{"formula": "silicon(IV) oxide", "sg": "I41/amd", "case": "(100) facet, 7.0 Å thick layer", "xc": "non-SCC DFTB (tight binding)", "surface formation energy [J/m^2]": 0.8, "measured": "SiO2 (amorphous, fused silica): mean surface energy 0.3 J/m² (approximate, solid-vapour)"}
{"formula": "HfSiC2", "sg": "R3m", "case": "P substituting for C (next to 3 Hf and 1 Si), under +2.25% of biaxial strain in the (0001) plane (on the ordered crystal's own axes), 3.85% P", "xc": "DFT (PBE)", "remark": "doubtful: the moment doesn't fit the electron count, so bands are partly filled on this k-mesh", "net spin magnetization integrated over the cell [μ_B]": 0.749, "maximum local spin moment [μ_B]": 0.044}
{"formula": "Ruddlesden-Popper Ba2PbO4", "sg": "I4/mmm", "case": "(001) surface, 20.1 Å film", "xc": "revPBE+D3(BJ)", "electron affinity [eV]": 2.6}
{"formula": "Hg2Sb2Te5", "sg": "P-3m1", "case": "neutral Te vacancy (next to 3 Sb), 36-atom cell", "xc": "PBE+D3(BJ)", "mean density of states in a window of roughly ±0.4 eV centred on E_F [states/eV per atom]": 0.376}